Computed values

formula & symmetry & system & method & remark & result \\
\hline
trigonal HfTaSe4 & P-3m1 & - & r2SCAN+D3(BJ) & - & a-axis lattice constant 3.620 angstrom; lattice constant c 24.88 angstrom \\
USbBi & P4/nmm & - & PBEsol & - & a-axis lattice constant 4.341 angstrom; lattice constant c 8.660 angstrom; ρ 11.57 g cm⁻³; avg. NN distance r_NN 3.066 angstrom; average distance between Bi and its 12 nearest neighbours 3.386 angstrom \\
orthorhombic Pd2Cu3Ga8 & Cmmm & Zn_Ga center (next to 4 Cu, 4 Ga and 2 Pd), substituted fraction x = 1/16 & r2SCAN & doubtful: the k-mesh, or the interpolation on it, may be too coarse & a-axis lattice constant 8.298 angstrom; length of lattice vector b 11.73 angstrom; lattice constant c 4.180 angstrom; average distance from the dopant site to its 10 nearest neighbors 2.716 angstrom \\
trigonal Ga6P5As & P31m & - & r2SCAN & - & a-axis lattice constant 6.699 angstrom; lattice constant c 6.373 angstrom \\
rhombohedral CsTlCl2 & R3m & - & PBEsol & - & a-axis lattice constant 4.573 angstrom; lattice constant c 23.73 angstrom \\
6R-tantalum disulfide & - & I_S center (site 1 of 4), 6.25% I doping & r2SCAN+rVV10 & - & a-axis lattice constant 3.373 angstrom; lattice constant c 36.78 angstrom; average distance from the dopant site to its 3 nearest neighbors 2.868 angstrom; relative change in mean atomic volume 4.009 % \\
tetragonal MnCo3Ga4 & P4/mmm & - & r2SCAN & doubtful & a-axis lattice constant 2.887 angstrom; lattice constant c 11.70 angstrom \\
trigonal Hf2Ni4ZnAl & P-3m1 & Pb_Al center, substituted fraction x = 1/4 & PBEsol & - & a-axis lattice constant 4.079 angstrom; lattice constant c 7.886 angstrom; average distance from the dopant site to its 6 nearest neighbors 2.551 angstrom; relative change in mean atomic volume 1.901 % \\